Calculated properties

UNpN4 (R-3m)
functional: HSE
calculated band gap: 0.00 eV

cesium tin arsenide Cs2SnAs2 (Ibam, #72)
functional: r2SCAN + spin-orbit coupling
valence spin splitting: 0.00 meV
valence spin splitting coefficient α: 0.00 eV Å
conduction spin splitting: 0.00 meV
conduction spin splitting coefficient α: 0.00 eV Å

TiCuZn2 (F-43m)
functional: r²SCAN
colour CIELAB (L*): 71
colour CIELAB (a*): 0.00
colour CIELAB (b*): 6
colour CIELAB (C*): 6

yttrium palladium germanide Y5Pd4Ge6 (Immm, #71)
functional: r²SCAN
electrons per atom (filled shells, Y 4d): 2.1
band centre from the Fermi level (filled shells, Y 4d): -2.62 eV
electrons per atom (filled shells, Pd 4d): 9.3
band centre from the Fermi level (filled shells, Pd 4d): -3.50 eV
electrons per atom (filled shells, Ge 4s): 1.3
band centre from the Fermi level (filled shells, Ge 4s): -9.08 eV

calcium iridium zinc silicide CaIrZnSi2 (I-4m2, #119)
functional: r²SCAN
reflectance (450 nm): 41 %
reflectance (550 nm): 42 %
reflectance (633 nm): 46 %
reflectance (650 nm): 51 %

C10H13ClN6O3 (P-1, #2)
functional: r2SCAN+rVV10
calculated least direct gap: 3.42 eV

LaRhAg (Cmcm)
functional: r²SCAN
nearest neighbours (Rh–Rh): 2.74 Å
nearest neighbours (La–Rh): 2.86 Å
nearest neighbours (Rh–Ag): 2.87 Å

Y2MgAg5 intermetallic (I4/mmm, #139)
functional: r²SCAN
width of hyperbolic range: 0.00 eV
mean interband ε2 from 800 to 2500 nm: 35